Computed values

Calculations on PbAl2O(BO3)2 in R32 with DFT-HSE06 yield a magnetic moment of 0.00 μB/atom.
With DFT-r2SCAN, we obtain for EuCoC2 in Amm2 a magnetic moment of 1.50 μB/atom.
With r2SCAN0, we obtain for LiKSO4 in P63 a magnetic moment of 0.00 μB/atom.
Calculations on Au6MgSb in P4/mmm with DFT-r2SCAN yield a magnetic moment of 0.00 μB/atom.
Calculations on NiP2O6 in C2 with DFT-PBE yield a magnetic moment of 0.00 μB/atom.
Calculations on NiBa2PoO6 in C2/m with r2SCAN+U yield a magnetic moment of 0.00 μB/atom.
Calculations on SnZn2GeN4 in I-42m with DFT-r2SCAN yield a magnetic moment of 0.00 μB/atom.
With DFT-r2SCAN, we obtain for AlYSi in I41md a magnetic moment of 0.00 μB/atom.
With DFT-r2SCAN, we obtain for BiClF8 in Cmcm a magnetic moment of 0.00 μB/atom.
With rev-vdW-DF2, we obtain for As2I4NH3 in P1 a magnetic moment of 0.00 μB/atom.
With PBE+D3, we obtain for (SF3)(BF4) in R3m a magnetic moment of 0.00 μB/atom.
With DFT-r2SCAN, we obtain for Mo4W4C3 in P2/m a magnetic moment of 0.00 μB/atom.
Calculations on PaBO4 in I41/amd with DFT-r2SCAN yield a magnetic moment of 0.00 μB/atom.
With DFT-r2SCAN, we obtain for Ir2OsNb in P4/mmm a magnetic moment of 0.00 μB/atom.
With r2SCAN+rVV10, we obtain for Ir2KAs2 in I4/mmm a magnetic moment of 0.00 μB/atom.
Calculations on HfCo2Si in P63/mmc with r2SCAN+rVV10 yield a magnetic moment of 0.00 μB/atom.
Calculations on CdAgTlS2 in I-4m2 with DFT-r2SCAN yield a magnetic moment of 0.00 μB/atom.
Calculations on IrNaRbO4 in C2/c with r2SCAN+rVV10 yield a magnetic moment of 0.00 μB/atom.
With rev-vdW-DF2, we obtain for SnGeTe2 in Cm a magnetic moment of 0.00 μB/atom.
Calculations on SnRh in Pm-3m with DFT-r2SCAN yield a magnetic moment of 0.00 μB/atom.
Calculations on RuSr2N2 in I4/mmm with DFT-r2SCAN yield a magnetic moment of 0.00 μB/atom.
Calculations on Mn2LaB2 in I4/mmm with DFT-PBE yield a magnetic moment of 0.61 μB/atom.
Calculations on K2MnPF in P4/nmm with DFT-r2SCAN yield a magnetic moment of 0.00 μB/atom.
Calculations on Ba2SbCl in P21/c with r2SCAN+rVV10 yield a magnetic moment of 0.00 μB/atom.